First-principles data

Task: estimate the HSE06@PBE result for an atomically thin sheet of ZnMg₂Cl₆ (C2/m) (thickness 1 layer).
Answer: calculated bandgap 6.58 eV